First-principles data

| Formula | Space group | Method | Volume [Å³ per atom] |
|---|---|---|---|
| Al2GaAs3 | I-4m2 | DFT (PBEsol) | 23.0 |